Calculated properties

## BaMnVF7 (C2/c)
r2SCAN+U results
theoretical least direct gap: 1.78 eV

## Bi2ZrS5 (Cmcm)
r2SCAN+rVV10 results
theoretical least direct gap: 1.59 eV
theoretical band gap with spin-orbit coupling: 1.13 eV

## K3NaMo2O8 (C2/c)
HSE results
theoretical least direct gap: 6.00 eV
theoretical band gap with spin-orbit coupling: 5.98 eV

## Y3Ga3Al2O12 (Ia-3d)
HSE results
theoretical least direct gap: 5.74 eV
theoretical band gap with spin-orbit coupling: 5.73 eV

## Ca2AlRhO6 (C2/m)
HSE results
theoretical least direct gap: 0.89 eV

## AgCo(SeO3)2 (Pna21)
HSE results
theoretical least direct gap: 2.87 eV
theoretical band gap with spin-orbit coupling: 2.86 eV

## ZnSnGe2Cl8 (P-1)
r2SCAN+rVV10 results
theoretical least direct gap: 3.40 eV
theoretical band gap with spin-orbit coupling: 3.14 eV

## K4P4O8N4H4·4H2O (P2_1/c)
HSE results
theoretical least direct gap: 6.05 eV
theoretical band gap with spin-orbit coupling: 6.00 eV

## K2MgInCl6 (R-3m)
r2SCAN+rVV10 results
theoretical least direct gap: 2.47 eV

## Gd2NpN4 (Pbam)
r²SCAN results
theoretical least direct gap: 1.18 eV
theoretical band gap with spin-orbit coupling: 0.79 eV

## C13H12N2O5 (P-1)
HSE results
theoretical least direct gap: 2.26 eV
theoretical band gap with spin-orbit coupling: 2.26 eV

## Ba4Cr2TaS9 (P321)
HSE results
theoretical least direct gap: 1.42 eV

## CsCuZn2Cl6 (C2/c)
HSE results
theoretical least direct gap: 4.10 eV
theoretical band gap with spin-orbit coupling: 4.08 eV

## Cu2ZrTeSeS (C2/m)
HSE results
theoretical least direct gap: 0.81 eV
theoretical band gap with spin-orbit coupling: 0.48 eV
theoretical least direct gap with spin-orbit coupling: 0.77 eV

## Cu4HfS4 (I-42m)
HSE results
theoretical least direct gap: 2.95 eV
theoretical band gap with spin-orbit coupling: 2.86 eV
theoretical least direct gap with spin-orbit coupling: 2.89 eV

## ordered Ba0.5Sr0.5Br2 (R-3m)
HSE results
theoretical least direct gap: 5.70 eV
theoretical band gap with spin-orbit coupling: 5.53 eV

## K3Y3TiSe8 (R-3m)
HSE results
theoretical least direct gap: 1.78 eV
theoretical band gap with spin-orbit coupling: 1.63 eV
theoretical least direct gap with spin-orbit coupling: 1.63 eV

## Na6CaO4 (P63mc)
HSE results
theoretical least direct gap: 3.64 eV
theoretical band gap with spin-orbit coupling: 3.61 eV

## US2I2 (C2/m)
HSE results
theoretical least direct gap: 2.70 eV

## LiSrTiF6 (Cc)
HSE results
theoretical least direct gap: 3.40 eV

## Li2DyNpO6 (R-3)
HSE results
remark: 4f levels left out
theoretical least direct gap: 3.15 eV
theoretical band gap with spin-orbit coupling: 2.79 eV
theoretical least direct gap with spin-orbit coupling: 2.83 eV

## Ca2(BO3)(OH)·H2O (P1)
HSE results
theoretical least direct gap: 6.28 eV
theoretical band gap with spin-orbit coupling: 5.96 eV

## ordered WSe0.5S1.5 (Pm)
HSE results
theoretical least direct gap: 2.14 eV
theoretical band gap with spin-orbit coupling: 1.39 eV
theoretical least direct gap with spin-orbit coupling: 1.78 eV

## C15H26Br2N2Zn (P1)
HSE results
theoretical least direct gap: 6.08 eV
theoretical band gap with spin-orbit coupling: 6.00 eV